{"compound": "Co2Ni3Al2", "space_group": "C2/m", "system": "(100) surface, 11.2 Å film", "method": "DFT-r2SCAN", "magnetic moment [μB/atom]": 0.63}
{"compound": "TiCr₃CuTe₈", "space_group": "R3m", "method": "DFT-PBEsol", "formation energy [eV/atom]": -0.26}
{"compound": "Y₄SnSbS₂", "space_group": "P2/m", "method": "DFT-r2SCAN", "calculated band gap [eV]": 0.00}
{"compound": "YMn2Ga4", "space_group": "I4/mmm", "method": "r²SCAN+rVV10", "formation energy [eV/atom]": -0.42}
{"compound": "FeRhPdZn", "space_group": "F-43m", "system": "(110) surface, 6.3 Å film", "method": "HISS", "magnetic moment [μB/atom]": 1.09}
{"compound": "IrNiSi", "space_group": "F4̄3m", "method": "BLYP", "density of states within about 0.2 eV of the Fermi level [states/eV per atom]": 0.417, "mean Fermi velocity [10⁵ m/s]": 6.968}
{"compound": "Mg3YSc3", "space_group": "P63/m", "system": "(0001) surface, 7.8 Å film", "method": "PET-OMAD-S (machine-learned potential)", "surface energy [J/m2]": 1.00}
{"compound": "LiSrP", "space_group": "Pnma", "method": "DFT-r2SCAN", "volume [Å³/atom]": 21.8}